| compound | system | theory | remark | result |
|---|---|---|---|---|
| F-covered amorphous HfO2 (6.7 F atoms/nm²) | etch step *HfF4 + HF(g) → *HfF4-F + H (on 1 O), where F is shared with Hf (HF splitting its H-F bond), at a site where one Hf atom starts bonded to O at 1.96, O at 2.03, O at 2.03, F at 2.16, F at 2.18, F at 2.25, F at 2.43 Å, 1.19 nm² cell | r2SCAN+rVV10 | not checked against measurements; one patch of a glass that a learned potential made; one site of one small amorphous model; other bonds change too; the product isn't quite the equation's; the surface is metastable, as it has a lower form | reaction energy from the separated reactants to the product -1.00 eV |
| reaction Ti(cyclo[CCHCHCHCH])(CH3)2(Cp)* → Ti(CH3)2(Cp)* + cyclo[CCHCHCHCH]* on Si/Ti-terminated C54-TiSi2(131) (axes a < b < c) | - | optB88-vdW//rev-vdW-DF2 | this method puts whole depositions too far uphill; an adsorbate's ring lies on the surface, and has nearly left its metal | reaction energy at infinite separation of the adsorbed species -1.93 eV |